Computed values

Formula	Space group	Method	Remark	Result	experiment
Ba4GaTaO8	Cmmm	r2SCAN	-	electron effective mass m* 0.69 m₀	-
Ni3Ga4	#230	r2SCAN	metallic, and in good metals electrons carry most of the heat	Pugh's ratio B/G 2.18; longitudinal sound velocity vL 5.49 km s⁻¹; transverse speed of sound 2.93 km s⁻¹; mean acoustic wave velocity 3.27 km s⁻¹; Debye temperature 414 K; κ_min 1.1 W/m·K	-
K3YU2O9	#164	r2SCAN	-	formation enthalpy -3.11 eV/atom	-
BaAu2Al	#62	r2SCAN	metallic, and in good metals electrons carry most of the heat	Pugh's ratio B/G 3.07; longitudinal sound velocity vL 3.05 km s⁻¹; transverse speed of sound 1.45 km s⁻¹; mean acoustic wave velocity 1.63 km s⁻¹; Debye temperature 166 K; κ_min 0.39 W/m·K	-
CaYCuSi3	#69	r2SCAN	-	4d orbital population per Y atom (occupied states) 2.2; occupied Y 4d band center relative to the Fermi level -2.43 eV; 3d orbital population per Cu atom (occupied states) 9.7; occupied Cu 3d band center relative to the Fermi level -3.91 eV; 3p orbital population per Si atom (occupied states) 3.3; occupied Si 3p band center relative to the Fermi level -3.34 eV	-
C8H12Br4Se	#2	r²SCAN+rVV10	-	formation energy relative to the convex hull 71 meV per atom; cohesive energy Ec 4.05 eV/atom; D_calc 2.77 g/cm³	-
ferrous molybdate	#5	r²SCAN+U	-	formation energy relative to the convex hull 43 meV per atom; D_calc 4.56 g/cm³	FeMoO4 (β (MnMoO4 type, monoclinic), C2/m): density = 4.368 g/cm³ (X-ray density)
Ta4CoGe	P4/mcc	r2SCAN	-	ρλ along the worst axis 27.8 ×10⁻¹⁶ Ω m²	-
PbInNpBr6	#163	r²SCAN+U	-	average Bader charge of Pb 1.22 e; average Bader charge of In 0.79 e; average Bader charge of Np 2.00 e; average Bader charge of Br -0.67 e	-
CsKHgO2	#107	HSE06	-	theoretical direct band gap 3.58 eV; theoretical SOC-corrected band gap 3.36 eV; theoretical SOC-corrected minimum direct gap 3.55 eV	-
NaCu2(SeO4)2(OH)2	#12	r2SCAN	-	electric field gradient Vzz at Se 6.09 ×10²¹ V/m²; (Vxx − Vyy)/Vzz at the Se site 0.58	-
langasite-type calcium tantalum gallium silicate	-	GW (G0W0@r²SCAN)	-	theoretical electronic band gap 6.83 eV	-
SrZn2Al	#62	r2SCAN	-	electric field gradient Vzz at Sr 5.25 ×10²¹ V/m²; (Vxx − Vyy)/Vzz at the Sr site 0.64; abs(CQ) for Sr 38.7 MHz; highest nuclear quadrupole resonance frequency of strontium 6.24 MHz; electric field gradient Vzz at Al 1.25 ×10²¹ V/m²; (Vxx − Vyy)/Vzz at the Al site 0.99	-
D03 YMg3	Fm-3m	r2SCAN	-	volume-normalized absorption cross section of a small nanosphere in water (400–700 nm) 17 μm²/μm³; volume-normalized absorption cross section of a small nanosphere in water (700–1350 nm) 4.8 μm²/μm³	-
ScB12C2	Imma	r2SCAN	-	Fermi-level density of states 0.066 per eV per atom	-
Nb3SeS3	#176	r2SCAN	metallic, and in good metals electrons carry most of the heat	Pugh's ratio B/G 1.73; longitudinal sound velocity vL 5.36 km s⁻¹; transverse speed of sound 3.06 km s⁻¹; mean acoustic wave velocity 3.40 km s⁻¹; Debye temperature 370 K; κ_min 0.85 W/m·K	-
La2Ag4InSn3	#115	r2SCAN	-	elastic shear modulus 27.5 GPa; elastic modulus 73.3 GPa; Poisson's ratio ν 0.33; D_calc 8.01 g/cm³; bulk modulus of elasticity 72.7 GPa; universal anisotropy index A^U 0.32	-
Pd4Ag3Bi	#139	r2SCAN	-	Pd 4d projected DOS at the Fermi level (states/eV per Pd atom) 0.26; Ag 4d projected DOS at the Fermi level (states/eV per Ag atom) 0.054; Bi 6s projected DOS at the Fermi level (states/eV per Bi atom) 0.10; Bi 6p projected DOS at the Fermi level (states/eV per Bi atom) 0.52	-
thulium(III) hydride	#165	r2SCAN	-	reflectivity (450 nm) 28 %; reflectivity (550 nm) 26 %; reflectivity (633 nm) 24 %; reflectivity (650 nm) 24 %	-
ScAl3C3	#194	r2SCAN	-	non-SOC r2SCAN band gap 0.29 eV	-
Ba3Ag3Ga8	#71	r2SCAN	-	Fermi-level density of states 0.40 per eV per atom	-
Sc2SbSe	Pmmn	r2SCAN	-	3d orbital population per Sc atom (occupied states) 1.8; occupied Sc 3d band center relative to the Fermi level -2.65 eV; 5s orbital population per Sb atom (occupied states) 1.6; occupied Sb 5s band center relative to the Fermi level -9.73 eV; 5p orbital population per Sb atom (occupied states) 4.0; occupied Sb 5p band center relative to the Fermi level -2.77 eV	-
HgZn3S4	#31	r2SCAN	-	bulk elastic modulus 73 GPa	-
Ti2PtCu	#11	r2SCAN	-	Fermi-level density of states 0.54 per eV per atom	-
LaFeCN	#129	r2SCAN	-	formation enthalpy -0.55 eV/atom	-
Cs2GeO2	P-1	r²SCAN+rVV10	-	5p orbital population per Cs atom (occupied states) 5.9; DOS-weighted average of E − E_VBM over occupied Cs 5p states -9.22 eV; 4s orbital population per Ge atom (occupied states) 1.2; DOS-weighted average of E − E_VBM over occupied Ge 4s states -5.75 eV; 4p orbital population per Ge atom (occupied states) 1.6; DOS-weighted average of E − E_VBM over occupied Ge 4p states -3.09 eV	-
Ra3HgTa2O9	#164	r2SCAN	-	formation enthalpy -2.83 eV/atom	-
NaBeInCl4	#11	r²SCAN+rVV10 shifted to the HSE06 gap	-	direct-transition absorption onset at α = 1 × 10⁴ cm⁻¹ 4.86 eV; theoretical absorption onset relative to the band gap 0.35 eV; direct-transition absorption onset at α = 10 × 10⁴ cm⁻¹ 4.94 eV; α_direct at λ = 589 nm 0.00 per μm; ideal solar cell efficiency for a 0.5 μm thick absorber with direct absorption only 0.0 %	-
La2MnNi2	#71	r2SCAN	-	dNN(Mn–Ni) 2.55 angstrom; dNN(La–Ni) 2.92 angstrom	-
Fe2HfSnO6	P1	HSE06	-	theoretical electronic band gap 2.58 eV	-
La6Ag5Zn	#71	r2SCAN	-	ε2^inter(0.5 eV) 45; ε2^inter(0.75 eV) 31; ε2^inter(1 eV) 23; ε2^inter(1.25 eV) 20; ε2^inter(1.5 eV) 17; ε2^inter(2 eV) 13	-
CdSb2S3Br2	#12	r²SCAN+rVV10	-	formation enthalpy -0.59 eV/atom	-